Computed values

TaVTc₂ [No. 225], (331) facet by DFT (r2SCAN) => surface energy σ 3.35 J m⁻²
BaMnO₃ [No. 62], (011) facet by DFT (r2SCAN) => surface energy σ 0.65 J m⁻²
Ba₃Al₇Si₁₆ [No. 218], (210) facet by DFT (r2SCAN) => surface energy σ 0.90 J m⁻²
TaSi2P4 [P63/mmc], (0001) surface by r2SCAN+D4 => surface energy σ 0.15 J m⁻²